Within LAK on r2SCAN geometries, an O atom (bonded to 1 In, 1 Ga and 1 Zn; 3.86 Å from the defect) at interstitial H (charge -1; as H on metal; nearest metals Ga at 1.6 Å, Zn at 2.4 Å, Ga at 3.3 Å, Zn at 3.4 Å and Zn at 3.5 Å) in low-density a-InGaZnO4 model with ρ = 4.75 g·cm⁻³ (remark: such values missed their lab check; a learned potential made the glass; usually not the lowest form at this charge) is found to have a ¹⁷O quadrupolar coupling constant C_Q of -4.09 MHz.